formula & space group & case & functional & remark & result & experiment \\
\hline
α-molybdenum ditelluride & - & external pressure of 1 GPa & r²SCAN & - & theoretical energy band gap 0.74 eV & MoTe2 (2H, P63/mmc) at ambient pressure: band gap 1.0 eV (bulk, indirect) \\
MoSeTe & #187 & - & r²SCAN & doubtful: it includes the strain energy of another functional's geometry & ΔE$_{f}$ -0.50 eV per atom & - \\
ordered Ge$_{0.75}$Si$_{0.25}$ & #156 & +3.6% axial strain in the [11-20] direction & r²SCAN & - & strain-induced change in total energy 12.71 meV/atom; stress along the uniaxial loading direction (positive for tension) 4.809 GPa & - \\
CdMnBi2 & P4/nmm & - & PET-OMat-S (machine-learned potential) & not the ground state & atomic volume 25.5 A^3/atom & - \\
SnCd3Se2Te2 & P4mm & +1.6% uniaxial strain along [110] & rev-vdW-DF2 & - & a 4.251 Å; unit-cell parameter c 11.89 Å; density ρ 6.720 g/cm3; mean nearest-neighbour distance 2.879 Å; min. Se–1NN distance 2.822 Å; longest Se bond length in the first coordination shell 3.035 Å & - \\
VMoSTe$_{3}$ & #156 & at the lattice parameters of WMoSTe$_{3}$ & r²SCAN & - & magnetic moment per atom 0.17 μB/atom & - \\
AgCoAl & #160 & - & EAM (force field) & doubtful: it relaxed to a cell whose proportions differ from the given one's by over 8% & lowest zone-centre optic mode frequency (negative when imaginary) 87.51 1/cm & - \\
ordered In$_{0.6}$Al$_{0.4}$As & #44 & - & GGA-PBE & - & harmonic mean of the directional hole effective masses 0.090 m_e & - \\
ScFeTa2O8 & Imm2 & - & SevenNet-0 (machine-learned potential) & - & lowest zone-centre optic mode frequency (negative when imaginary) 100.5 1/cm & - \\
AgCuHgI$_{4}$ & #16 & (100) in-plane biaxial strain of +2.4% & GGA-PBE & - & lowest zone-centre optic mode frequency (negative when imaginary) 27.94 1/cm & - \\
zinc-blende AlP & F-43m & - & GLLB-SC & - & CBM effective mass 0.34 m_e & - \\
MnTlNiO$_{4}$ & #74 & - & PBE+U & - & atomic volume 12.4 A^3/atom & - \\
Ti & Fm-3m & - & GGA-PBE & - & density of states N(E) averaged over approximately E$_{F}$ ± 0.2 eV 1.725 states/eV per atom; mean magnitude of the group velocity on the Fermi surface 3.379 10⁵ m/s; G$_{Hill}$ 37.52 GPa; Hill-averaged Young's modulus 100.8 GPa; elastic constant C$_{11}$ 132.7 GPa; elastic constant C$_{12}$ 94.34 GPa & Ti (P63/mmc): shear modulus 44.8 GPa (99.0% Ti), Young's modulus 120 GPa (polycrystal, 99.4 wt.% purity) \\
ordered Hf$_{0.25}$Zr$_{0.75}$O$_{2}$ & #25 & - & r²SCAN & - & a 3.593 Å; unit-cell edge length b 7.184 Å; unit-cell parameter c 5.212 Å; density ρ 7.160 g/cm3; mean nearest-neighbour distance 2.068 Å; min. Hf–1NN distance 2.058 Å & - \\
ordered Ge$_{0.25}$Si$_{0.75}$O$_{2}$ & #44 & - & GGA-PBE & - & energy relative to the Cmmm ordering 2.177 meV/atom & - \\
CdMg4O5 & I-4m2 & +1.6% biaxial strain in the (001) plane & r²SCAN & - & atomic volume 12.7 A^3/atom & - \\